Simulation summary

DFT-LDA gives BiVC$_2$ (space group P3m1) a density of states N(E) averaged over approximately E$_F$ ± 0.2 eV of 0.490 states/eV per atom. DFT-LDA gives the (11$\bar{2}$0) face of TiTaNbC$_3$ (space group P3m1) (7.7-Å-thick slab) an average nearest-neighbour interatomic distance of 2.098 angstrom, a film thickness (nucleus to nucleus) of 6.234 angstrom and a shortest nearest-neighbor distance of 2.017 angstrom. MACE-MPA-0 (machine-learned potential) predicts that the (110) face of CoCu$_2$ (space group I4/mmm) (3.5-Å-thick slab) has an E$_{surf}$ of 1.65 J m⁻². PET-OMat-S (machine-learned potential) gives K$_2$AgTaS$_4$ (space group Fddd) an E$_{form}$ of -1.05 eV atom⁻¹. PBE+D3 gives a neutral As vacancy (V$_\text{As}$) in Ga$_4$As$_3$P (space group P$\bar{4}$3m) (relative to the pure elements, supercell of 32 atoms) (remark: doubtful: it includes the strain energy of another functional's geometry) a defect formation energy of 3.02 eV. MACE-MPA-0 (machine-learned potential) gives a Sn-on-Al substitution (Sn$_\text{Al}$) (4-fold site) in a sheet of CuAl$_2$S$_4$ (1 out of 8) a ΔE$_{sub}$ of 2.73 eV. r2SCAN meta-GGA predicts that the (100) face of PtPdSi$_2$ (space group Pmn2$_1$) (5.4-Å-thick slab) has a workfunction of 4.75 eV. r2SCAN meta-GGA gives C40 HfSn$_2$ (remark: doubtful: it includes the strain energy of another functional's geometry) an E$_{form}$ of -0.26 eV atom⁻¹. r2SCAN meta-GGA predicts that the (11-20) surface of Ca2SeTe (space group R3m) (7.1 Å film) has a valence band maximum below the vacuum level of 5.06 eV. DFT (PBEsol) gives the (110) face of AlCu (space group P4/mmm) (11.8-Å-thick slab) a density of states N(E) averaged over approximately E$_F$ ± 0.2 eV of 0.340 states/eV per atom. PET-MAD-S 1.6 (machine-learned potential) gives the (11$\bar{2}$0) face of MgGeN$_2$ (space group P3m1) (9.6-Å-thick slab) an E$_{surf}$ of 1.24 J m⁻². PBE+D3 predicts that In$_4$AlP$_5$ (space group Imm2) (remark: doubtful: it includes the strain energy of another functional's geometry) has an E$_{form}$ of -0.32 eV atom⁻¹. r2SCAN meta-GGA gives a sheet of NbWS2Se2 (space group Cm) (1 layer) (remark: doubtful) a workfunction of 5.91 eV. r2SCAN meta-GGA gives the (001) face of NaCl-type CsI (15.3-Å-thick slab) (remark: doubtful: it includes the strain energy of another functional's geometry) an E$_{surf}$ of 0.08 J m⁻². DFT-LDA predicts that the (100) face of PtNiAlAs (space group Pmn2$_1$) (7.4-Å-thick slab) has a workfunction of 4.97 eV. DFT (PBE) predicts that Fe$_2$Co$_2$PdPtMn$_2$ (space group R3m) has a magnetic moment per atom of 2.11 μB per atom.